Computed values

Task: estimate the diffusion Monte Carlo on cohesion (with LDA's fixed nodes, against r2SCAN) result for alpha-PbO2-type calcium dichloride.
Answer: DMC correction to E_coh 0.00 eV/atom

Q: What does diffusion Monte Carlo on cohesion (with LDA's fixed nodes, against r2SCAN) give for ZrBaN2 (I-42d)?
A: The DMC correction to E_coh is 0.01 eV/atom.

Q: What does diffusion Monte Carlo on cohesion (with LDA's fixed nodes, against r2SCAN) give for dicesium selenide (Cs2Se) (P42/mnm)?
A: The DMC correction to E_coh is 0.06 eV/atom.

Q: What does diffusion Monte Carlo on cohesion (with LDA's fixed nodes, against r2SCAN) give for Ba2C3 (C2/m)?
A: The DMC correction to E_coh is -0.12 eV/atom.